Simulation summary

With HSEsol, we obtain for a (111) slab of cubic RhNi3 (Pm-3m, cubic) (slab thickness = 8.2 Å) (remark: doubtful: the run may have ended in a false, metastable or unconverged electronic or spin state) a magnetization M of 0.96 Bohr magnetons per atom.
Calculations on a (010)-oriented slab of Pd5Ag (roughly 12 Å in thickness, outermost Pd sites occupied by Pt) with GGA-PBEsol yield a WF of 5.87 eV.
Calculations on tetragonal Hf3FePt12 (P4/mmm, tetragonal) with GGA-PBEsol yield an electronic DOS in a window of about ±0.4 eV centered on the Fermi energy of 0.503 states/eV per atom, a DOS spin polarization near EF of -29.20 % and a highest spin moment of any atom of 3.472 μB.
With r²SCAN, we obtain for monoclinic V4CuAgGa2 (Pm, monoclinic) a mass per unit volume of 7.655 g/cm³, an average distance from each atom to its closest neighbor of 2.562 Å, a length of lattice vector a of 4.145 Å, a unit cell dimension b of 3.132 Å, a c-axis lattice parameter of 8.614 Å and a conventional unit-cell parameter β of 93.43 degrees.
Calculations on a (001)-oriented slab of BaIr4In6 (~10 Å thick, indexed on the ordered crystal's axes, outermost In replaced by Ga) with GGA-PBEsol yield an electronic DOS in a window of about ±0.2 eV centered on the Fermi energy of 0.651 states/eV per atom.
Calculations on a (100) slab of tetragonal BaIr2BAs (I4mm, tetragonal) (slab thickness = 7.9 Å) with r²SCAN yield an electronic DOS in a window of about ±0.2 eV centered on the Fermi energy of 0.431 states/eV per atom.
With GGA-PBEsol, we obtain for a neutral Al vacancy (VAl) (next to 6 Al, 3 Hf and 3 Nb) in trigonal Hf5NbAl2C4 (P3m1, trigonal) (36-atom supercell) an average nearest-neighbor outward relaxation at the defect site of -0.006 Å and a maximum change in position of a host atom of 0.070 Å.
With GGA-PBEsol, we obtain for HfZrMo4O16 (Pm) a harmonic average of the effective mass of holes over crystal directions of 2.800 m₀ and a formation energy referenced to the Pmn21 phases of ZrMo2O8 and HfMo2O8 of 0.006 meV atom⁻¹.
With r²SCAN, we obtain for the (110) surface of NbAlC (P4/nmm) (4.4 Å film) a calculated VBM–CBM gap of 0.00 eV.
With LDA, we obtain for tetragonal YRhPO (P4/nmm, tetragonal) (remark: doubtful: it includes the strain energy of another functional's geometry) a formation energy per atom of -2.25 eV atom⁻¹.
Calculations on trigonal BaMoWO6 (P312, trigonal) with GGA-PBEsol yield a magnetization M of 0.22 Bohr magnetons per atom.
With HSE06, we obtain for tetragonal KNaMoO2F4 (P4/nmm, tetragonal) a mean atomic volume of 16.8 Å³ per atom.
With GGA-PBEsol, we obtain for trigonal Au7In3 (P-3c1, trigonal) an electronic DOS in a window of about ±0.4 eV centered on the Fermi energy of 0.241 states/eV per atom.
With r²SCAN, we obtain for a (110) slab of tetragonal ordered Mg0.8Zn0.2Y (P4/mmm, tetragonal) (slab thickness = 10.3 Å) an average distance from each atom to its closest neighbor of 3.179 Å, a z_max − z_min of the slab's atomic positions of 8.008 Å and a minimum distance between any two atoms of 3.006 Å.
Calculations on triclinic Ca2AlCrF10 (P-1, triclinic) with HSE06 yield a mass per unit volume of 3.003 g/cm³, an average distance from each atom to its closest neighbor of 1.895 Å, a length of lattice vector a of 5.463 Å, a unit cell dimension b of 5.493 Å, a c-axis lattice parameter of 7.466 Å and a mean bond length at the Cr site for 6-fold coordination of 1.912 Å.
With rVV10, we obtain for As2Sb2TeSe2 (Pm) a mean bond length at the Te site for 6-fold coordination of 3.170 Å and a mean bond length at the Se site for 6-fold coordination of 3.124 Å.